With PBEsol ΔSCF on r2SCAN+rVV10 geometries, we obtain for a Cl atom (bonded to Ta, and to Si of the surface; Cl-Ta 2.45 Å, Cl-surface Si 2.24 Å; one of 2 alike) of intact adsorbed TaCl5 on clean β-Si3N4(0001) surface (surface coverage 0.67 nm⁻²) (remark: its lab check passed, but had no case like this; the surface is metastable, as it has a lower form; partly dissociated, with a bond stretched by over 18%) a core-level Cl 2p3/2 binding energy (from the vacuum level of the adsorbate-free surface, calibrated to one measured line) of 205.96 eV.

With LAK ΔSCF on r2SCAN geometries, we obtain for an added Cl atom (bonded to 2 Hf at 2.35 to 2.51 Å and 1 Ti at 2.69 Å; 2.4 Å into the amorphous HfO2 from the electrode's outer plane) at Cl on O's site (2.4 Å into the amorphous HfO2 from the electrode's outer plane) in a stack of TiN(001)/a-HfO2/a-SiO2/TiN(001) with 1.7 nm⁻² of excess O (remark: atoms' shifts narrowly missed their lab check; one small model of the interface; the stack has a lower, rebuilt form; includes a wider rearrangement of the stack; the oxide's binding energies are probably too high) a core-level Cl 2p3/2 binding energy (from the Fermi level, calibrated to one measured line) of 200.76 eV.

Calculations on a Cl atom (in ClP; bonded to P; accepting an H bond from O) of reacted PCl3 (split into ClP (on O) and 2 × Cl (on Zr)) on (-111)-oriented monoclinic ZrO2 after surface hydroxylation (4.5 × 10¹⁴ OH/cm² in bridging sites) (surface coverage 0.75 nm⁻²) with HSE06 ΔSCF on r2SCAN+rVV10 geometries (remark: its lab check passed, but had no case like this; other products may be lower) yield a core-level Cl 2p3/2 binding energy (from the vacuum level of the adsorbate-free surface, calibrated to one measured line) of 203.44 eV.

With r2SCAN ΔSCF on r2SCAN+rVV10 geometries, we obtain for a Cl atom (in Cl3W; bonded to W; accepting an H bond from O; one of 3 alike) of the adsorbed product of the step O-H* + O-WCl4* → (O)2WCl3* + HCl (earlier: WCl5 binds at O-H and loses Cl as HCl) on hydroxylated (0001) surface of α-Al2O3 with a bridging OH density of 15.3 nm⁻² (surface coverage 0.73 nm⁻²) (remark: its lab check passed, but had no case like this; the product may have lower forms; less sure, as electrons probably drifted into a level that the hole pulls down) a core-level Cl 2p3/2 binding energy (from the vacuum level of the adsorbate-free surface, calibrated to one measured line) of 202.33 eV.

With PBEsol ΔSCF on r2SCAN+rVV10 geometries, we obtain for a Cl atom (bonded to Hf of the surface) of reacted WCl6 (split into Cl5W (on Hf and O) and Cl (on Hf)) on OH-terminated m-HfO2(-111) (terminal OH: 2.3 nm⁻², bridging OH: 2.3 nm⁻²) (surface coverage 0.76 nm⁻²) (remark: its lab check passed, but had no case like this; other products may be lower) a core-level Cl 2p3/2 binding energy (from the vacuum level of the adsorbate-free surface, calibrated to one measured line) of 202.82 eV.

Calculations on a Cl atom (bonded to Al, and to Al of the surface) of intact adsorbed AlMe2Cl on partially F-terminated AlN(0001) (three F to every four top Al atoms) (surface coverage 1.00 nm⁻²) with PBEsol ΔSCF on r2SCAN+rVV10 geometries (remark: its lab check passed, but had no case like this; the slab has an unscreened polarization field; the slab's own field lowers the top's lines by roughly 0.55 eV against the substrate's; at best metastable, as a reacted form is lower; a bond of the surface opens) yield a core-level Cl 2p3/2 binding energy (from the vacuum level of the adsorbate-free surface, calibrated to one measured line) of 206.17 eV.

Calculations on a Cl atom (bonded to 2 Cu of the surface; one of 2 alike) of reacted Si2Cl6 (split into Cl4Si2 (on Cu and O) and 2 × Cl (on Cu)) on bare Cu2O(111) (coverage 0.81 per nm²) with PBEsol ΔSCF on r2SCAN+rVV10 geometries (remark: its lab check passed, but had no case like this; another termination may be more stable; the surface is metastable, as it has a lower form; other products may be lower) yield a core-level Cl 2p3/2 binding energy (from the vacuum level of the adsorbate-free surface, calibrated to one measured line) of 203.17 eV.

Calculations on a Cl atom (bonded to Mo, and to Ta of the surface; Cl-Mo 2.44 Å, Cl-surface Ta 2.41 Å; one of 2 alike) of intact adsorbed MoCl5 on distorted, bare (100) slab of cubic TaN (surface coverage 0.65 nm⁻²) with PBEsol ΔSCF on r2SCAN+rVV10 geometries (remark: its lab check passed, but had no case like this; the thin slab distorts; the surface is metastable, as it has a lower form; may be in another magnetic state; the slab is probably too thin, so it may be 0.4 eV off) yield a core-level Cl 2p3/2 binding energy (from the Fermi level, calibrated to one measured line) of 199.29 eV.